Formula  Space group  Case  Method  Surface energy σ [J/m^2]
CoNi (001)  Pnma, No. 62  film 9.9 angstroms in thickness  PBEsol  2.93